Simulation summary

formula & space group & theory & theoretical least direct gap [eV] & density [g/cm³] \\
\hline
YSbSe4 & Pc & HSE06+D3 & 1.05 & 5.92 \\